formula, symmetry, method, intensity reflection coefficient at 450 nm [%], intensity reflection coefficient at 550 nm [%], intensity reflection coefficient at 633 nm [%], intensity reflection coefficient at 650 nm [%]
B2 Ru1 Tm1, Pnma, DFT (r2SCAN), 41, 53, 51, 50
Ag1 Al1 Pd2, P4/mmm, DFT (r2SCAN), 51, 55, 68, 70
Au3 Cu4 Zn4, Immm, DFT (r2SCAN), 49, 79, 87, 88
Cu3 Ir2, R3̄m, DFT (r2SCAN), 67, 70, 73, 73
ScCoRuAl, F-43m, DFT (r2SCAN), 40, 45, 48, 55
Cu1 F2 Ni1, R3̄m, r2SCAN+U+rVV10, 34, 31, 34, 35
Ir1 Mg4 Ru1 Si2, P6̄m2, DFT (r2SCAN), 51, 49, 47, 50
S1 Sc2 Se1, P6₃/mmc, DFT (r2SCAN), 33, 54, 60, 61
Ga1 La1 Mg2 Si1, I4mm, DFT (r2SCAN), 52, 51, 52, 52
Au3 La1 Sn1, Cmcm, DFT (r2SCAN), 55, 62, 65, 65
Cu8 Mg3 Sc1, R3m, DFT (r2SCAN), 57, 68, 72, 72
Mg1 Pt6 Sc5, Immm, DFT (r2SCAN), 25, 56, 68, 70
Ga1 Ru2 Y2, Immm, DFT (r2SCAN), 52, 52, 49, 49
Ag5 Au12 Ba2, R3̄m, DFT (r2SCAN), 43, 71, 75, 75
LaAuZn, P63/mmc, DFT (r2SCAN), 48, 62, 69, 71
CaLaRh2In4, Amm2, DFT (r2SCAN), 48, 46, 50, 50
Y3Cu8Zn, R3m, DFT (r2SCAN), 49, 55, 56, 57
Ca1 Nb4 O6, P4/mmm, DFT (r2SCAN), 31, 46, 41, 40
B1 Ir2 Ni1 Y1, P4/mmm, DFT (r2SCAN), 51, 54, 54, 54
Cu11Zn, P2/m, DFT (r2SCAN), 57, 68, 76, 79
LaAl5, P6/mmm, DFT (r2SCAN), 69, 69, 69, 70
Au1 Ca2 In3, Pmm2, DFT (r2SCAN), 46, 58, 69, 70
Ni3 Y2, Immm, DFT (r2SCAN), 55, 58, 59, 59
Ag1 Ca1 Zn11, C2/m, DFT (r2SCAN), 73, 72, 72, 73